formula  case  method  remark  log10 of the fractional coverage of physisorbed or chemisorbed intact molecules in equilibrium with the gas at 250 °C, not counting reactions
amorphous SiO₂ with 4.1 OH/nm²  H2O adsorbed on a full inhibitor layer of butylphosphonic acid (bound by BuPO3H2 + OH* → PC4H10O3* + H2O; 3.4 per nm²), A = 1.45 nm², P = 10 Pa  transition-state theory on HSE06-D3(BJ)//r2SCAN+rVV10  r2SCAN+rVV10 missed its lab check on layers' densities and losses; one patch of a glass that a learned potential made; the slab has a lower form  -4.1